Os_C in cubic C (Fd-3m) (charge +1, spin 1/2, about D2d symmetry, nucleus: C with 4 C at 1.53 to 1.55 Å, 3.93 Å from the atom with the most spin, mean of 4 alike) was studied in HSE06 hybrid DFT, where its isotropic ¹³C hyperfine coupling constant equals 4.35 MHz, its anisotropic ¹³C HFC A_aniso (A∥ = A_iso + 2A_aniso) equals 1.06 MHz, its local spin population from Voronoi analysis equals 0.006 electrons, its net s-electron spin within the atom's projector augmented-wave sphere equals 0.001 electrons and its p contribution to the site's PAW-sphere spin magnetisation equals 0.004 electrons.